ZnMnCaF6 in P312 by DFT (r2SCAN) => maximum local spin moment 4.613 Bohr magnetons
CrBaF6 in Fm-3m, lattice fixed to that of SrCrF6 by HSE12s => maximum local spin moment 2.042 Bohr magnetons